HSE06 predicts that tetragonal GaGeNbO6 (P42nm, #102) has a heat of formation of -2.1 eV per atom.
r²SCAN+U predicts that monoclinic CsMn2FeO6 (C2/m, #12) has a heat of formation of -1.9 eV per atom.
r²SCAN gives full-Heusler YPd2Sb a heat of formation of -0.9 eV per atom.
HSE06 predicts that braggite (PdPt3S4) has a heat of formation of -0.6 eV per atom.
r²SCAN predicts that tetragonal Mn2CoAl3 (P4/mmm, #123) has a heat of formation of -0.4 eV per atom.
HSE06 predicts that rhombohedral Ba6N2Se3 (R-3c, #167) has a heat of formation of -1.4 eV per atom.
r²SCAN predicts that rhombohedral In3AlO6 (R-3, #148) has a heat of formation of -2.2 eV per atom.
r²SCAN+rVV10 predicts that Na2Li2Ca8BiSb3O4 (Pmmm) has a heat of formation of -1.9 eV per atom.
r²SCAN predicts that tetragonal Ba4Pd2Ge (I-42d, #122) has a heat of formation of -0.5 eV per atom.
r²SCAN+rVV10 gives Ta5Se8 (C2/m) a heat of formation of -0.9 eV per atom.
r²SCAN predicts that Sc6Fe16Ga7Sb (I4/mmm) has a heat of formation of -0.2 eV per atom.
r²SCAN predicts that TiNbVO6 (Pc) has a heat of formation of -3.0 eV per atom.
r²SCAN predicts that cubic Bi2O3 (Fd-3m, #227) has a heat of formation of -1.2 eV per atom. In experiments on Bi2O3 (P21/c), the formation enthalpy is -138 kcal/mol, or -1.2 eV/atom (298 K).
HSE06 predicts that orthorhombic Ge2ON2 (Imm2, #44) has a heat of formation of -0.6 eV per atom.
r²SCAN predicts that tetragonal Lu3GaSe2 (I4/mmm, #139) has a heat of formation of -1.4 eV per atom.
r²SCAN+U gives ZnNiAl4O8 (F-43m) a heat of formation of -2.9 eV per atom.
HSE06 gives tetragonal ZnIn2S4 (I-4, #82) a heat of formation of -0.8 eV per atom.
r²SCAN gives orthorhombic HoScHg (Pnma, #62) a heat of formation of -0.5 eV per atom.
PBEsol predicts that cubic Mg13Ag12Al4Ge16 (I-43m, #217) has a heat of formation of 0.0 eV per atom.
r²SCAN+rVV10 gives orthorhombic MgZnSe2 (Pmn21, #31) a heat of formation of -1.1 eV per atom.
r²SCAN gives tetragonal HfPd2Ag3 (P4/mmm, #123) a heat of formation of -0.3 eV per atom.
r²SCAN gives monoclinic Pd5BH4 (C2/m, #12) a heat of formation of -0.1 eV per atom.
r²SCAN+rVV10 predicts that Cd4SeS3 (R3m) has a heat of formation of -0.8 eV per atom.
r²SCAN gives orthorhombic Ca6FeN5 (Pbcm, #57) a heat of formation of -1.0 eV per atom.
r²SCAN gives cubic K3HTe (Pm-3m, #221) a heat of formation of -0.9 eV per atom.
r²SCAN+rVV10 predicts that trigonal CaPbSnSe3 (P3m1, #156) has a heat of formation of -1.1 eV per atom.
r²SCAN predicts that hexagonal SrCa3Ga4Si4 (P-6m2, #187) has a heat of formation of -0.5 eV per atom.
r²SCAN gives tetragonal PdAl2O4 (I-42d, #122) a heat of formation of -2.3 eV per atom.
r²SCAN gives tetragonal CaPr2YZn2 (P4/mmm, #123) a heat of formation of -0.2 eV per atom.
vdW-DF-cx predicts that rhombohedral MgAs2Te2Se2 (R-3m, #166) has a heat of formation of -0.4 eV per atom.
r²SCAN predicts that orthorhombic TiCrSi4 (F222, #22) has a heat of formation of -0.3 eV per atom.
r²SCAN predicts that 9R diamond (C) (R-3m) has a heat of formation of 0.1 eV per atom. Measurements on C (diamond, Fd-3m) find a formation enthalpy of 1.9 kJ/mol (298 K, calorimetry).